* ScAl<sub>2</sub>Si<sub>2</sub> (P-3m1), (0001) surface, 12.3 Å film: MS2 (remark: doubtful) density of states within about 0.2 eV of the Fermi level 0.426 states/eV per atom
* HfTiMoNi (F-43m), (110) surface, 8.8 Å film: HISS density of states within about 0.2 eV of the Fermi level 0.493 states/eV per atom
* W<sub>4</sub>Mo<sub>5</sub> (I4/mmm): r²SCAN density of states within about 0.2 eV of the Fermi level 0.491 states/eV per atom
* Y<sub>3</sub>CuAl<sub>3</sub>Ge<sub>2</sub> (P-62m), (10-10) surface, 18.1 Å film: DFT-LDA density of states within about 0.2 eV of the Fermi level 0.426 states/eV per atom
* MgPtIn (F-43m), (110) surface, 6.7 Å film: r²SCAN (remark: doubtful) density of states within about 0.2 eV of the Fermi level 0.451 states/eV per atom
* ZrNiSi<sub>2</sub> (Cmcm), (001) surface, 13.4 Å film: GGA-PBEsol density of states within about 0.2 eV of the Fermi level 0.329 states/eV per atom
* MnCuGa (P-6m2), (11-20) surface, 6.1 Å film: r²SCAN density of states within about 0.2 eV of the Fermi level 0.457 states/eV per atom, spin polarisation near the Fermi level -38.37 %, largest spin moment on one atom 3.847 μB
* LaPdSb2, (100) film, about 9 Å thick, with As for the outermost Sb: optPBE-vdW density of states within about 0.2 eV of the Fermi level 0.582 states/eV per atom
* YPt<sub>2</sub>Cu<sub>2</sub> (I4/mmm), (100) surface, 7.5 Å film: vdW-DF-C09 density of states within about 0.2 eV of the Fermi level 0.321 states/eV per atom
* Nb4InB2P (P-6m2): HSE density of states within about 0.2 eV of the Fermi level 0.179 states/eV per atom
* Ti2WCu4Al (P21/m), (001) surface, 11.3 Å film: HSE density of states within about 0.2 eV of the Fermi level 0.478 states/eV per atom
* Nb<sub>2</sub>IrPdSi<sub>2</sub> (Pmc2<sub>1</sub>), (010) surface, 14.6 Å film: r2SCAN+D3(BJ)-ATM density of states within about 0.2 eV of the Fermi level 0.653 states/eV per atom
* Y<sub>4</sub>N<sub>3</sub> (I4/mmm), (100) surface, 4.9 Å film: SOGGA density of states within about 0.2 eV of the Fermi level 0.724 states/eV per atom
* chromium(III) nitride (I4/m), (110) surface, 15.9 Å film: SOGGA density of states within about 0.2 eV of the Fermi level 0.893 states/eV per atom
* HfFeGe (P4/nmm): r²SCAN density of states within about 0.2 eV of the Fermi level 0.488 states/eV per atom
* AgCu (P4/nmm), (001) surface, 14.0 Å film: r²SCAN density of states within about 0.2 eV of the Fermi level 0.278 states/eV per atom
* CaAuAl (P4/nmm), (100) surface, 15.0 Å film: MS-B86bl (remark: doubtful) density of states within about 0.2 eV of the Fermi level 0.578 states/eV per atom
* Pd<sub>2</sub>AgSb (Fm-3m): r²SCAN density of states within about 0.2 eV of the Fermi level 0.455 states/eV per atom, mean Fermi velocity 6.937 10⁵ m/s
* CaCu<sub>9</sub>Cd<sub>2</sub>, (100) slab, about 8 Å thick: HSE (remark: doubtful) density of states within about 0.2 eV of the Fermi level 0.276 states/eV per atom
* MnIr<sub>2</sub>Al<sub>4</sub>, (0001) slab, about 13 Å thick (on the ordered crystal's own axes), with In for the outermost Al: r2SCAN+SOC density of states within about 0.2 eV of the Fermi level 0.367 states/eV per atom, largest spin moment on one atom 3.541 μB, largest orbital moment on one atom, in size 0.025 μB
* TiPd5Cu2 (I4/mmm), (100) surface, 5.9 Å film: GGA-PBEsol density of states within about 0.2 eV of the Fermi level 0.568 states/eV per atom
* Rh8Cu (I4/mmm), (100) surface, 8.0 Å film: HSE density of states within about 0.2 eV of the Fermi level 0.780 states/eV per atom
* NiCuF<sub>6</sub> (R-3), (11-20) surface, 12.2 Å film: vdW-DF-cx (remark: doubtful) density of states within about 0.2 eV of the Fermi level 0.453 states/eV per atom, spin polarisation near the Fermi level -14.08 %, largest spin moment on one atom 1.779 μB
* Ti<sub>2</sub>W<sub>2</sub>C<sub>3</sub> (C2/m), (001) surface, 15.4 Å film: HISS density of states within about 0.2 eV of the Fermi level 0.273 states/eV per atom